[GGA-PBE] orthorhombic Nb2O5 in No. 59 (remark: doubtful: it includes the strain energy of another functional's geometry): formation energy from the elements = -2.7 eV/atom [experiment: Nb2O5 (phase not stated): formation enthalpy -455.2 kcal/mol (298 K, combustion calorimetry)]
[PET-OMAD-S (machine-learned potential)] orthorhombic AsPSnZn in No. 24: formation energy from the elements = -0.2 eV/atom
[SevenNet-0 (machine-learned potential)] PbCd3Se4 in R3m: formation energy from the elements = -0.6 eV/atom
[GGA-PBE] monoclinic C8NbTa5V2 in No. 10: formation energy from the elements = -0.6 eV/atom
[GGA-PBEsol] NbNiSi2 in I-4m2: formation energy from the elements = -0.5 eV/atom
[PBEsol+D3(BJ)] monoclinic CdIn2Se2Te2 in No. 5: formation energy from the elements = -0.4 eV/atom
[optB88-vdW] orthorhombic ordered LaCl1.5I1.5 in No. 38: formation energy from the elements = -2.3 eV/atom
[r²SCAN] tetragonal HfK2MoO6 in No. 123: formation energy from the elements = -2.7 eV/atom
[r²SCAN] cubic Br6Na3Y in No. 225: formation energy from the elements = -1.9 eV/atom
[PET-OMat-S (machine-learned potential)] tetragonal Al3Co3TaTi in No. 115: formation energy from the elements = -0.3 eV/atom
[MACE-MPA-0 (machine-learned potential)] cubic PtW3 in No. 221: formation energy from the elements = 0.0 eV/atom
[GGA-PBEsol] monoclinic GePdPt5Si5 in No. 6 (remark: doubtful: it includes the strain energy of another functional's geometry): formation energy from the elements = -0.6 eV/atom
[PET-OMat-S (machine-learned potential)] monoclinic Co3GeSi2SnV3 in No. 6: formation energy from the elements = -0.3 eV/atom
[GGA-PBE] rhombohedral ordered Mg0.4Zn0.6O in No. 160: formation energy from the elements = -1.9 eV/atom
[PBE+D3(BJ)] AlB6P7 in Fmm2: formation energy from the elements = 0.1 eV/atom
[PET-OMAD-S+D3(BJ) (machine-learned potential)] trigonal CdMgS3Zn in No. 156: formation energy from the elements = -1.0 eV/atom